Simulation summary

DFT-PBEsol gives Zn3Ag5Al4 in Cm (remark: doubtful: the cell and its end members may not have kept one structure) an energy of mixing from Ag2Al and Zn2Al in the Cmcm structure of -32.39 meV/atom.
PBEsol+D3(BJ) gives Zn3AgAl2 in Pm (remark: doubtful: it includes the strain energy of another functional's geometry) an energy of mixing from Ag2Al and Zn2Al in the Cmcm structure of -1.412 meV/atom.
PBEsol+D3(BJ) predicts that Zn5Ag3Al4 in Cm (remark: doubtful: it includes the strain energy of another functional's geometry) has an energy of mixing from Ag2Al and Zn2Al in the Cmcm structure of -17.26 meV/atom.